First-principles data

| Formula | Space group | System | Functional | Remark | Electron work function [eV] |
|---|---|---|---|---|---|
| CuAl<sub>2</sub> | #140 | substrate-free layer, 1.7 nm thick, parallel to the (100) plane, 17 atomic planes thick, aluminum outermost on each side, initially 1.09 Å from the aluminum plane beneath | r2SCAN | this method missed its lab check on elements' work functions | 4.47 |
| Al | #225 | substrate-free layer, 1.13 nm thick, parallel to the (110) plane, number of atomic layers N = 8 | PBEsol on rescaled r2SCAN geometries | this method missed its lab check on elements' work functions | 4.17 |